Simulation summary

At the r²SCAN level, Y2C3N6 (space group C2/m) ((001) biaxial strain, ε = +1.2%) shows a mean atomic volume of 13.0 Å³ per atom.
At the r²SCAN level, Ba2GaTaO6 (space group Fm-3m) shows a calculated density of 7.876 g/cm^3, a mean nearest-neighbour (NN) spacing of 2.173 Å, a unit-cell edge length a of 8.062 Å and a Ga-site bond length averaged over the 6 nearest neighbours of 2.031 Å.
At the LDA level, In2GaAl3Sb6 (space group P-4m2) shows a mean atomic volume of 30.0 Å³ per atom.
According to PET-OMat-S (machine-learned potential), In2GaBP3Sb (space group Amm2) has a formation energy per atom of -0.06 eV per atom.
At the AM05 level, PdNi2Ga (space group P4/mmm) (+0.8% biaxial strain in the (110) plane) shows a computed bandgap energy of 0.00 eV.
At the r²SCAN level, Ga3Bi3TeSe5 (space group Cm) shows a formation energy per atom of -0.31 eV per atom.
At the SevenNet-0 (machine-learned potential) level, Mg6HgO7 (space group I4/mmm) shows a G_Hill of 63.39 GPa, a VRH Young's modulus of 166.6 GPa, an elastic constant C11 of 272.9 GPa, an elastic constant C12 of 92.24 GPa, an elastic constant C13 of 103.1 GPa and an elastic constant C33 of 210.3 GPa.
According to GGA-PBEsol, Ga2Al3P2As3 (space group R3m) has a shear sound speed (polycrystalline) of 3.365 km/s and a Debye temperature from elastic constants of 398.6 K.
According to PET-OMat-S+D3(BJ) (machine-learned potential), Cu2ZnI2Cl2 (space group Cmm2) has a shear sound speed (polycrystalline) of 1.607 km/s and a Debye temperature from elastic constants of 182.7 K.
According to TASK, Ca2HfZrSbP3 (space group Pm) ((001) biaxial strain, ε = -1%) has a density of states N(E) averaged over approximately EF ± 0.2 eV of 0.102 states/eV per atom.
At the r²SCAN level, BaZnMgTe3 (space group Cmcm) shows a softest optical mode frequency at q = 0 (negative if unstable) of -57.07 1/cm.
According to Stillinger-Weber (force field), Cd5HgS5Se (space group P3m1) has a bulk modulus B of 60 GPa.
At the GGA-PBEsol level, WAl (space group P4/mmm) (on the lattice of TiAl) (remark: without LO-TO splitting) shows a top zone-centre optical mode of 329 1/cm.
At the rVV10 level, Mo2Se3Te (space group P-6m2) shows a direction-averaged hole mass mh (harmonic mean) of 0.871 m0, a G_Hill of 29.78 GPa, a VRH Young's modulus of 73.85 GPa, an elastic constant C11 of 149.0 GPa and an elastic constant C12 of 38.13 GPa.
At the PBEsol+DMFT level, PdCo8 (space group I4/mmm) ((001) biaxial strain, ε = +2%) shows a max. long-lived d moment (PM state) of 1.065 Bohr magnetons, a largest instantaneous d-shell magnetic moment of 1.710 Bohr magnetons and a QP mass enhancement of 2.908.
According to HSE06, Hg4Zn3Se2Te5 (space group R3m) ((11-20) biaxial strain, ε = +0.8%) has an elastic strain energy of 1.045 meV atom⁻¹ and an average in-plane stress (tensile positive) of 0.675 GPa.